Computed values

AuInCr₄S₈ (F-43m), at 300 kelvin by r2SCAN => wavenumber below which vibrational modes carry 50% of the heat current 85 1/cm, wavenumber below which vibrational modes carry 90% of the heat current 198 1/cm
MgWF6 (R-3) by r²SCAN+U (remark: without LO-TO splitting) => maximum zone-center phonon frequency (no LO-TO splitting) 656 1/cm
Mg₆Sn₂Ge (Immm), at 300 kelvin by r2SCAN => median free path of the heat carriers 49 nm, median group velocity of heat-carrying phonons 2.6 km s⁻¹, median relaxation time of heat-carrying phonons 16 ps
RbMg₄Sb₃ (P4/mmm) by r²SCAN+rVV10 => root-mean-square displacement of Rb along one axis at 0 K 0.063 Å, root-mean-square displacement of Mg along one axis at 0 K 0.063 Å, root-mean-square displacement of Sb along one axis at 0 K 0.042 Å
P2Te2O9 (Cc), holes by HSE06 + SOC => Seebeck coefficient α for a doping density of 1e+18/cm³ at 300 K 664 uV/K, Seebeck coefficient α for a doping density of 1e+19/cm³ at 300 K 466 uV/K, Seebeck coefficient α for a doping density of 1e+20/cm³ at 300 K 274 uV/K, Seebeck coefficient α for a doping density of 1e+21/cm³ at 300 K 107 uV/K
HfMn6Ge6 (P6/mmm) by PBEsol => ρ(300 K) 77.0 μΩ·cm
ordered Ga₀.₅Al₀.₅N (P3m1), conduction electrons by r²SCAN + SOC => Seebeck coefficient α for a doping density of 1e+18/cm³ at 900 K -459 uV/K, Seebeck coefficient α for a doping density of 1e+19/cm³ at 900 K -265 uV/K, Seebeck coefficient α for a doping density of 1e+20/cm³ at 900 K -103 uV/K
CaAu₂SnSe₄ (I222) by r²SCAN + SOC => intrinsic Saa(600 K) -886 uV/K, intrinsic Saa(900 K) -503 uV/K, Seebeck coefficient along b at zero doping and T = 900 K 164 uV/K, intrinsic c-axis thermopower at 600 K 403 uV/K, intrinsic c-axis thermopower at 900 K 330 uV/K